First-principles data

Task: estimate the r2SCAN result for tetragonal SrLa2In9 (P4/mmm, #123).
Answer: interband ε_2 at 3 eV 6.2 and interband ε_2 at 5 eV 5.8